DFT results

1. Sr2NiPt3Sn4 (P-4m2): DFT-r2SCAN interband contribution to ε_2 at 0.5 eV 49, interband contribution to ε_2 at 0.75 eV 61, interband contribution to ε_2 at 1 eV 34, interband contribution to ε_2 at 1.25 eV 23, interband contribution to ε_2 at 1.5 eV 20, interband contribution to ε_2 at 2 eV 13